First-principles data

crystal  system  method  remark  log10 of the rate of crossing the barrier in s⁻¹ (from the gas at 1 Torr, per free site, 25 °C)  log10 of the rate of crossing the barrier in s⁻¹ (from the gas at 1 Torr, per free site, 250 °C)  log10 of the rate of crossing the barrier in s⁻¹ (from the gas at 1 Torr, per free site, 600 °C)
α-quartz SiO₂(0001) carrying 9.7 F per nm²  etch step (*O)SiF3 + Cl(g) → *O• + SiClF3(g) (Cl• breaking the last Si-O back bond, from the Si side; once the site has reacted with 1 HF), 1.44 nm² cell  transition-state theory on r2SCAN+rVV10  this method missed its lab check on barriers; semilocal DFT tends to lower or remove radicals' barriers; the products lie above the transition state; without the halogen atom's spin-orbit coupling  -14.6  -6.6  -2.2